Computed values

compound, space group, system, functional, remark, result
Gd6TeO12, "R-3, no. 148", -, HSE06, -, harmonic average of the effective mass of holes over crystal directions 1.758 m_e; VRH shear modulus G 70.11 GPa; VRH Young's modulus 181.5 GPa; elastic stiffness c11 237.8 GPa; elastic stiffness c12 112.7 GPa; elastic stiffness c13 93.33 GPa
Cs2TiI6, Fm-3m, -, HSE12, -, theoretical minimum vertical band gap 2.330 eV
CdHgTe2, P3m1, -, B1WC, -, volume per atom 34.0 Å^3/atom
ordered HfAuIn0.25Ga0.75, "P-43m, no. 215", -, r²SCAN+D3(BJ), -, volume per atom 20.4 Å^3/atom
Sb2S2Se, "R-3m, no. 166", -, SevenNet-0+D3(BJ) (machine-learned potential), -, VRH shear modulus G 10.79 GPa; VRH Young's modulus 28.44 GPa; elastic stiffness c11 51.15 GPa; elastic stiffness c12 24.09 GPa; elastic stiffness c13 17.39 GPa; elastic stiffness c33 28.25 GPa
NaCdPO4 (sodium cadmium orthophosphate), "I-4, no. 82", "(100) biaxial strain, ε = -3%", DD-RSH-CAM, -, theoretical bandgap energy 7.82 eV
NiCu2Zn, "Fm-3m, no. 225", -, PBEsol, without LO-TO splitting, ω_max(Γ) 249 cm^-1
Co2NiGe3, "C2/m, no. 12", -, PBEsol, -, calculated density 8.760 g cm⁻³; mean distance to the closest neighbouring atom 2.381 Å; lattice parameter along the a axis 8.151 Å; unit-cell parameter b 3.754 Å; unit-cell parameter c 5.107 Å; angle between the a and c axes of the conventional cell 106.9 °
Re3Se4Te2, P-3m1, -, rVV10, -, theoretical bandgap energy 0.00 eV
SrYCuSe3, "Cmcm, no. 63", -, PBEsol, doubtful, ⟨ε∞⟩ 7.958; directionally averaged long-wavelength refractive index 2.821
Rb2AgAsF6, "Fm-3m, no. 225", -, evGW0@r²SCAN, -, theoretical bandgap energy 4.69 eV
Cs2PdH6, "Fm-3m, no. 225", -, LDA, -, volume per atom 18.3 Å^3/atom